DFT results

## OAc⁻ formation via the gas-phase ion-pair process Li(OAc) + e → OAc⁻ + Li⁺ + e
PBE0-D3(BJ)//ωB97X-D3(BJ) results
remark: not checked against measurements
0 K thermochemical threshold energy: 7.44 eV

## wurtzite GaN with 25% Sb on the cation sublattice, stress-free, one quasi-random Ga36Sb12N48 cell, single domain
r2SCAN results
remark: not checked against measurements
e31: 0.34 C m⁻²
e15: -0.37 C m⁻²
thin-film piezoelectric stress constant e31,f (clamped): 0.45 C m⁻²

## bare monoclinic WO3(001), ordered monolayer of the sulfonic acid C8H18O3S (R-SO3H → RSO3* + H*, R = octyl, H* on a surface anion)
optB88-vdW on rev-vdW-DF2 geometries results
remark: not checked against measurements; a small difference, which magnifies errors; at one density or more, protons moved, so the layer isn't quite the equation's product
differential reaction energy per molecule from 1.84 to 3.69 molecules/nm² (negative = favorable): -2.3 eV

## polar orthorhombic (Pca2_1) Hf0.5Zr0.5O2, Gd on 6.25% of cation sites, Sc on 6.25% of cation sites, compensating O vacancies on 3.12% of O sites, stress-free, one quasi-random Hf14Zr14Gd2Sc2O62 cell, single domain, axis 1 the long one and 3 along the polarization as counted from fluorite
HSE06 results
remark: not checked against measurements; the polar phase is strongly distorted
piezoelectric strain coefficient d31: 1.5 pm/V
piezoelectric strain coefficient d32: -1.7 pm/V
piezoelectric strain coefficient d15: 3.8 pm/V
piezoelectric strain coefficient d24: 11.6 pm/V

## free-standing rutile (P42/mnm) TiO2(001) slab with 10 cation layers, at +2% biaxial strain, bare
r2SCAN+rVV10 results
remark: not checked against measurements
cation Bader charge averaged over cation layer 7 (layer 1 at the face with the higher vacuum level): 2.33 e
cation Bader charge averaged over cation layer 8 (layer 1 at the face with the higher vacuum level): 2.31 e
cation Bader charge averaged over cation layer 9 (layer 1 at the face with the higher vacuum level): 2.32 e
cation Bader charge averaged over cation layer 10 (layer 1 at the face with the higher vacuum level): 2.22 e

## the second transition state in the aqueous cleavage of the Si-O bond of SiH2(OSiH3)-OSiH3 (a cluster model of hydrogen silsesquioxane) by HF with H3O⁺, 3 further explicit waters, etchant at 1 mol/L, its parts already together, associative path; at this point: 2 H transfers
B3LYP-D4/C-PCM results
r(Si–O_leaving): 1.684 Å
imaginary frequency (absolute value): 164 cm⁻¹

## As2Se3 in C2/m, interstitial Cl
DD-RSH-CAM results
remark: a lower state may be missing; not converged with the cell's size; this method missed its lab check
(+/-) level relative to the valence band maximum: 0.57 eV
(+/-) level's depth below the conduction band minimum: 0.36 eV

## monoclinic HfZrO4 in Pc, #7, Ti substituting for Hf (Ti_Hf), polar orthorhombic phase, Hf and Zr in alternate (001) planes, charge -2, spin 1, about C1 symmetry, nucleus: O with 1 Zr at 2.03 Å, 1 Hf at 2.06 Å and 1 Ti at 2.15 Å, 2.15 Å from the atom with the most spin
r2SCAN on HSE06 geometries results
¹⁷O quadrupole coupling constant: 1.09 MHz
Voronoi spin population of the atom: 0.028 electrons

## 5-cation-layer CeO2(111) slab (fluorite, Fm-3m) in vacuum, with 5 H2O taken up on each face per 51 Å² cell
r2SCAN+rVV10 results
remark: not checked against measurements; some molecules are loosely bound and turn easily; sensitive to the arrangement of H; the k-mesh can miss a band edge
χ (bulk CBM, two-surface average): 4.11 eV

## fluorite-type NiSi2(111)/O (14.3 nm⁻²)/NiSi2(111) junction with both leads Si-terminated, listed from the bottom up, close-packed rows parallel, the two leads aligned
r2SCAN results
remark: this method missed its lab check; an idealized interface; the parted faces rebuild; a lower structure may exist
work of separation for the easiest cleavage plane: 0.81 J/m^2

## initially clean AlN(10-10) with 3.2 nm⁻² of N replaced, each by 3 Br, reaction N(surface) + 3 HBr(g) → 3 Br(surface) + NH3(g), 0.93 nm² cell
r2SCAN+rVV10 results
remark: not checked against measurements; a rebuilt layer, which a real surface needn't reach
coverage-averaged reaction energy, 0 → this coverage: -3.93 eV
interval-averaged reaction energy (coverage from 2.2/nm² to the current coverage): -1.94 eV

## the reaction Al(EtCp)I* → AlI* + (EtCp)* on Al/Co-terminated CoAl(110)
RPBE//rev-vdW-DF2 results
remark: this method puts whole depositions too far uphill
reaction energy at infinite separation of the adsorbed species: -0.16 eV

## gas-phase reaction Hf(MeCp)(OiPr)3 → Hf(MeCp)H(OiPr)2 + Me2CO
PBE0-D3(BJ) results
remark: not checked against measurements
enthalpy of reaction at 298 K: 201.7 kJ mol⁻¹
reaction entropy at 298 K and 1 bar: 182 J/(mol K)

## C2H2 adsorbed on Pt(111)
r2SCAN+rVV10//rev-vdW-DF2 results
remark: the same calculation in rev-vdW-DF2 missed its lab check
ΔE_ads (negative for stable adsorption): -3.07 eV
formation energy (reference species: CH4(g), H2(g)): 1.84 eV

## initially clean RuO2(110) with 3.4 nm⁻² of O replaced, each by 2 Cl, removal of one surface atom as RuCl(g), 1.18 nm² cell
RPBE//r2SCAN+rVV10 results
remark: not checked against measurements; an upper bound; its electronic state is in doubt
energy cost of removal at the easiest site found, with any ligands abstracted from the surface: 5.26 eV

## hexagonal TaSi2 in P6_222, #180, In substituting for Si at the (0001) stacking fault, with a shift of 1/6[2-1-10]
r2SCAN results
Q_Bader(In), site nearest the fault plane: 0.04 e
nearest-neighbor distance of In on the site nearest the fault plane: 2.678 Å
Bader charge on In in the bulk-like region far from the fault: 0.01 e
In nearest-neighbour distance far from the fault plane: 2.653 Å
relaxation volume far from the fault: 9.3 Å^3